* InGa₃P₂As₂ [Amm2]: HSE calculated maximum bandgap in the neighbourhood of the Fermi energy 1.360 eV, calculated energy gap between occupied and unoccupied states 1.360 eV
* NbV₂Al [Fm3̄m], W_Nb, on 1 of 8 sublattice sites: SCAN+rVV10 net spin magnetisation per cell 0.960 μ_B, max. atomic spin moment m_s 2.042 μ_B
* PtSTe [C2/m], S_Te×, supercell size: 36 atoms: r²SCAN density of states N(E) averaged over approximately E_F ± 0.4 eV 0.244 states/eV per atom
* ScHf₄N₄ [I4/m], Va_Sc×, supercell size: 36 atoms: HSEsol density of states N(E) averaged over approximately E_F ± 0.4 eV 0.255 states/eV per atom
* SrFeB [P4/nmm], (100) surface plane, 7.4 Å thick: optB88-vdW work function Φ 2.5 eV
* ZrBi [P4/nmm], (001) surface plane, 12.5 Å thick: DFT-LDA density of states N(E) averaged over approximately E_F ± 0.2 eV 0.640 states/eV per atom
* Ta₂Te₃, Cl_Te (site 2 of 3) in a sheet, on 1 of 18 sublattice sites: HSE work function Φ 4.8 eV
* Fe₃Ir [R3̄m]: SevenNet-l3i5 (machine-learned potential) cell volume per atom 12 Å^3/atom
* Ir3Rh3TiAl [Fmmm]: LAK (remark: doubtful: it includes the strain energy of another functional's geometry) formation enthalpy -0.6 eV per atom
* Sc4Co3Zn [P4/mmm], Ag substituting for Zn, 1 in 4: GGA-PBEsol density of states N(E) averaged over approximately E_F ± 0.4 eV 0.567 states/eV per atom, DOS spin polarization near E_F 1.54 %, max. atomic spin moment m_s 0.416 μ_B
* Ca3MgS2O2 [Cmmm]: HSE calculated band gap 3.7 eV
* Sr₃In₂As₄ [C2/m], Va_Sr× (5-fold site), supercell size: 27 atoms: r²SCAN (remark: doubtful) net spin magnetisation per cell 0.429 μ_B, max. atomic spin moment m_s 0.134 μ_B
* ScZrRu₂ [Fm3̄m], Ru_Zr×, supercell size: 32 atoms: OFR2 (remark: doubtful: the average over energy may be far from the value at the Fermi level itself, and can even change the other way) density of states N(E) averaged over approximately E_F ± 0.4 eV 0.526 states/eV per atom
* SrZn2P2 [I4/mmm]: r²SCAN hole conductivity effective mass (directional harmonic mean) 0.331 mₑ
* Y3ScAl4 [P4/mmm]: r2SCAN+D3(BJ)-ATM formation enthalpy -0.5 eV per atom
* Sc₂Se, (100) thin film, approximately 7 Å thick: r²SCAN density of states N(E) averaged over approximately E_F ± 0.2 eV 0.927 states/eV per atom
* CaGa₂SiN₄ [I4̄2m], (100) surface plane, 12.3 Å thick: HISS+SOC (remark: doubtful: it includes the strain energy of another functional's geometry) E_surf 2.5 J/m2
* CaZn₃Al [I4mm], (100) surface plane, 8.3 Å thick: r²SCAN E_surf 1.0 J/m2
* NaBeP [P6̄m2], (112̄0) surface plane, 20.1 Å thick: MACE-MPA-0 (machine-learned potential) E_surf 1.0 J/m2
* MgVI₄, Va_I× (next to 2 Mg and 1 V) in a sheet, supercell size: 36 atoms: GGA-PBEsol calculated maximum bandgap in the neighbourhood of the Fermi energy 0.524 eV, calculated energy gap between occupied and unoccupied states 0.524 eV
* Nb₂WAlC₂ [P3m1], Va_W× (6-fold site), supercell size: 48 atoms: vdW-DF-C09 density of states N(E) averaged over approximately E_F ± 0.4 eV 0.348 states/eV per atom
* FeN₂ [Pnnm], (010) surface plane, 9.1 Å thick: TM density of states N(E) averaged over approximately E_F ± 0.2 eV 0.557 states/eV per atom, DOS spin polarization near E_F -14.51 %, max. atomic spin moment m_s 1.349 μ_B
* Sb₂S₃ [P1̄], Si_Sb (site 3 of 4), on 1 of 16 sublattice sites: r2SCAN+rVV10 net spin magnetisation per cell 1 μ_B, max. atomic spin moment m_s 0.250 μ_B
* BaS₂ [C2/c], (010) surface plane, 9.4 Å thick: GGA-PBEsol conduction band minimum below the vacuum level 2.6 eV
* La₄SnPb₃O₄ [I4mm]: GGA-PBEsol highest phonon frequency at q = 0 for the cell used in the calculation 497.5 cm^-1, mixing energy relative to LaSnO and LaPbO in the P4/nmm structure 1.567 meV atom⁻¹
* TiCl₃, two-dimensional crystal: HSEsol net magnetic moment μ 0.2 Bohr magnetons per atom
* Cu4TeSe5 [Pmmn], P substituting for Se (next to 4 Cu), 1 in 20: GGA-PBEsol substitutional energy 0.6 eV
* MoPt₆Ni₅ [Immm], (001) surface plane, 5.7 Å thick: GGA-PBEsol work function Φ 5.3 eV
* LaNiSi₂ [R3̄m], (112̄0) surface plane, 5.9 Å thick: HSE (remark: doubtful: it includes the strain energy of another functional's geometry) E_surf 1.3 J/m2
* WPtNi [I4mm]: MACE-MPA-0 (machine-learned potential) lowest zone-center optical phonon frequency (negative if imaginary) 93.72 cm^-1
* LaPt₂Ga [P6₃/mmc], (112̄0) surface plane, 10.9 Å thick: r2SCAN+SOC work function Φ 3.7 eV
* Th₄CuAg₃As₄O₄ [I4̄2m]: r²SCAN mixing energy relative to ThCuAsO and ThAgAsO in the P4/nmm structure 15.50 meV atom⁻¹